DFT results

r²SCAN gives the (111̄) facet of Sn₂Be₂AsP₃ (space group C2) a surface energy σ of 0.94 J/m^2.
r²SCAN predicts that interstitial N in Ti6Ni7Ga16 (space group Fm-3m) has a N–host binding energy for a single guest atom of 3.00 eV, a relaxation volume Ω_rel of an interstitial nitrogen atom of -6.1 Å³ and a change in total magnetic moment of the cell on adding one N atom of 0.00 μB.
r²SCAN predicts that the (130) surface of LaSnO (space group Cmcm) has a surface energy σ of 0.53 J/m^2.
DD-RSH-CAM gives AlScCO (space group R3̄m) a calculated excess of the smallest direct bandgap over the fundamental bandgap at the DD-RSH-CAM level of 1.22 eV.
r²SCAN gives YScO3 (space group Pnma) an atomic volume of 12.2 A^3/atom.
r2SCAN+rVV10 predicts that BiIn₇K₂ (space group P4̄m2) has a density ρ of 5.88 g/cm^3, a decomposition energy (negative if stable) of 23 meV per atom, a cohesion energy of 2.51 eV/atom and a total DOS at the Fermi energy of 0.32 per eV per atom.
PBEsol predicts that Al₇₂PtLa₂₃ (space group P6̄m2) has a net spin moment of 0.00 Bohr magnetons per atom.
r²SCAN gives Ca2Ge7O16 (space group P-4b2) a net spin moment of 0.00 Bohr magnetons per atom.
r²SCAN predicts that Au₂PdSe (space group Cmcm) (face: (0 0 1)) (remark: on (001)) has a r2SCAN-calculated potential of zero charge (PZC) of 0.48 V and an area-specific electrochemical double-layer capacitance at the r2SCAN level of 12.5 μF/cm².
LDA gives the (100) facet of Hf₄N₅ (space group I4/m) a surface energy σ of 1.92 J/m^2.
r²SCAN predicts that V₄Ba₁₂O₁₉ (space group P4/m) has an atomic volume of 17.9 A^3/atom.
HSE06 predicts that Rb3CrNb4(PO4)8 (space group P1) has a density ρ of 3.10 g/cm^3 and a decomposition energy (negative if stable) of 32 meV per atom.